Crystal	Space group	Case	Functional	Remark	Result
4-layer stack of H-MoTe2 in AbA BcB AbA BaB stacking	-	site letters run upward through the stack, cations lowercase and anions uppercase	LDA	not checked against measurements	lattice const. (fixed to the 1L value) 3.465 Å; electrostatic potential of the top vacuum region relative to the bottom one -1.1 mV; 2D sheet polarization normal to the plane (positive toward the top) -0.010 pC/m
two-atom system of uncharged N and Se in free space	-	classical trajectories on the repulsive branch of the lowest potential curve found, at the stated c.m. energy	scalar-relativistic MP2	not checked against measurements	transport cross section at 100 eV 2.45 Å²
RuCl4 + Si → RuCl3 + SiCl reaction with all species adsorbed on Ru(0001)	-	-	harmonic transition-state theory on optB88-vdW//rev-vdW-DF2	the same calculation in rev-vdW-DF2 missed its lab check on barriers; close to its periodic image, so may depend on the cell's size	common logarithm of the rate constant of the forward reaction in s⁻¹ per site, at 200 °C and unit coverages 3.9; common logarithm of the rate constant of the forward reaction in s⁻¹ per site, at 300 °C and unit coverages 5.6; common logarithm of the rate constant of the forward reaction in s⁻¹ per site, at 400 °C and unit coverages 6.8; log₁₀(k_−1/s⁻¹), reverse step, per site with θ = 1 for each reacting adsorbate, T = 300 °C 6.2
amorphous In-Ga-Zn-O (In:Ga:Zn = 2:1:2)	-	Zn atom (bonded to 5 O at 1.91 to 2.35 Å), quenched sample no. 2, free of defects	HSE06 on r²SCAN geometries	such values missed their lab check; a learned potential made the glass	⁶⁷Zn C_Q 16.9 MHz
a-InGaZnO4 at a low density of 5.53 g/cm³	-	O atom (bonded to 4 In; 3.43 Å from the defect) at interstitial H (charge +1; as a hydroxyl; nearest metals Zn at 2.5 Å, In at 2.6 Å, In at 2.6 Å, In at 2.7 Å and Ga at 2.9 Å)	HSE06 on r²SCAN geometries	such values missed their lab check; a learned potential made the glass	NQCC C_Q for ¹⁷O 3.57 MHz
reaction Rh(cod)* → Rh* + cod* on Rh(111)	-	cod: 1,5-cyclooctadiene	harmonic transition-state theory on r²SCAN+rVV10//rev-vdW-DF2	the same calculation in rev-vdW-DF2 missed its lab check on barriers; a much lower path may exist; DFT didn't follow the whole path; the slab's lower magnetic state isn't used	log10 k_fwd (s⁻¹) at 200 °C -1.0; log10 k_fwd (s⁻¹) at 300 °C 1.3; log10 k_fwd (s⁻¹) at 400 °C 2.9; log₁₀(k_−1/s⁻¹), reverse step, per site with θ = 1 for each reacting adsorbate, T = 300 °C 8.1
gas-phase release of a singly charged chlorine cation from SnCl2⁺ to form SnCl	-	-	ωB97M-V//ωB97X-D3(BJ)	not checked against measurements	fragmentation energy at 0 K 6.96 eV
α-quartz SiO2	P3221	Sc on Si's site, charge +1, spin 1, about C1 symmetry, nucleus: O with 1 Si at 1.67 Å and 1 Sc at 2.18 Å, 2.9 Å from the atom with the most spin	r²SCAN on HSE06 geometries	a lower, rearranged state exists; in a test radical the isotropic part was over 25% off the all-electron value	¹⁷O A_iso -45.2 MHz; oxygen-17 anisotropic hyperfine constant b, defined by A∥ = a + 2b -56.7 MHz
F⁻ production by DEA to gas-phase ZnF(OH) with Zn(OH) as the neutral fragment	-	-	r²SCAN-D4//ωB97X-D3(BJ)	not checked against measurements	thermochemical threshold at 0 K 1.92 eV
hydroxylated wurtzite ZnO(0001), with 5.6 bridging OH per nm², after replacing 0.9 OH per nm² by Cl	-	1.08 nm² cell	r²SCAN+rVV10	a rebuilt layer, which a real surface needn't reach; the polar slab has an unscreened field	energy of the highest occupied electronic state in the slab's upper half, with the vacuum level at zero -4.97 eV; lowest empty level of the top half of the slab, measured from vacuum -3.36 eV
amorphous In-Ga-Zn-O (In:Ga:Zn = 1:3:2)	-	H atom (neighbours Zn at 1.60 Å (which has 3 O), Ga at 1.95 Å (4 O); nearest O at 2.46 and 2.52 Å) at an O vacancy holding one H (charge 0; as H on metal; the missing O was bonded to 2 Ga and 1 Zn; nearest metals Ga at 1.9 Å, Zn at 1.9 Å, Ga at 2.5 Å, Ga at 3.2 Å and In at 3.4 Å)	HSE06 on r²SCAN geometries	a learned potential made the glass; this form is never the stable one in HSE06	s-channel spin population in the atom's projector augmented-wave sphere 0.002 electrons
Bi3Sr2	Pnna, orthorhombic	crystal structure from r²SCAN, lattice constants ordered c < b < a	PBEsol + Boltzmann transport with a constant mean free path	not checked against measurements; without dispersion, so weakly bound layers or chains may lie too far apart	transverse ordinary magnetoresistance Δρ/ρ0 (three-axis mean, B × mean free path = 100 T·nm) 3.4 %; transverse ordinary magnetoresistance Δρ/ρ0 (three-axis mean, B × mean free path = 1000 T·nm) 130 %; orbital magnetoresistance with field parallel to current (average of three axes, B times mean free path = 100 T nm) 0.90 %; orbital magnetoresistance with field parallel to current (average of three axes, B times mean free path = 1000 T nm) 8.3 %
monolayer of SnS2 sliding over an identically oriented HfS2 monolayer from the AbC AbC to the AbC BcA arrangement	-	sites labeled bottom to top, uppercase for anions and lowercase for cations, strained to the same lattice parameter	LDA	not checked against measurements	peak interlayer shear stress (out of AbC AbC stacking) 479 MPa
the gas-phase reaction ZrEt(NMe2)3 → Zr(NMe2)3 + Et	-	-	a collision-limit estimate on r²SCAN-D4//PBE0-D3(BJ)	not checked against measurements	upper-bound log10 k(p→∞) at 200 °C, with k in s⁻¹ -9.1; upper-bound log10 k(p→∞) at 300 °C, with k in s⁻¹ -4.1; upper-bound log10 k(p→∞) at 400 °C, with k in s⁻¹ -0.6
gas-phase dissociative ionization e⁻ + AsPhCl2 → AsPhCl + Cl⁺ + 2 e⁻	-	-	r²SCAN-D4//ωB97X-D3(BJ)	not checked against measurements	thermochemical threshold at 0 K 16.18 eV
β-trisilicon tetranitride	-	germanium substitutional on nitrogen (Ge_N), N site, CN = 3 (Si), d_avg = 1.73 Å, M = 0 μB (q = +1), 1 μB (q = 0)	r²SCAN	one charge is never the lowest (negative U); such values missed their lab check	free-to-bound emission linewidth at 0 K (electron capture in charge state +1) 0.55 eV; spectral width of the emission at T = 0 K (h⁺ capture, initial q = 0) 0.44 eV